DFT results

Formula; Method; Remark; Result
F-43m ZnTe(110) on P-43m Cu3NbS4(110); r2SCAN+rVV10; -; "W_sep 0.537 J m⁻²; closest atomic contact across the interface 2.40 Å; interfacial dipole 0.250 eV"
amorphous Zr0.8La0.2O1.16N0.5 gate dielectric on 4H-SiC; DFT (r2SCAN); a learned potential made the glass; "gate dielectric density 5.59 g/cc; ion-clamped dielectric constant of the insulator 5.46"
SnS2(0001) on a PdF4(110) substrate; r2SCAN+rVV10 with HSE06 band edges; -; "valence band lineup (SnS2 measured from PdF4) 1.19 eV; conduction band lineup (SnS2 measured from PdF4) 0.516 eV"
ZnTiO3(0001)/Sb2Te3(0001) junction; r2SCAN+rVV10; -; "W_sep 0.471 J m⁻²; closest atomic contact across the interface 2.85 Å; interfacial dipole 0.738 eV"
hexagonal GaN(11-20)/Ge2ON2(110) junction; r2SCAN+rVV10; -; "W_sep 2.89 J m⁻²; closest atomic contact across the interface 1.85 Å; interfacial dipole -0.239 eV"
Immm Rb2PtS2(001) on Ia-3 Gd2O3(110); r2SCAN+rVV10; -; "W_sep 0.557 J m⁻²; closest atomic contact across the interface 2.49 Å; interfacial dipole -1.41 eV"
Au(111)/Sr3Sn2O7(001) junction, fit 2; r2SCAN+rVV10; this method failed a lab check: work of separation; W_sep 1.03 J m⁻²
ZnGa2Se4(100)/Ga2AsP(001) [zincblende (100)] junction; r2SCAN+rVV10; -; "W_sep 0.494 J m⁻²; closest atomic contact across the interface 2.46 Å; interfacial dipole 0.499 eV"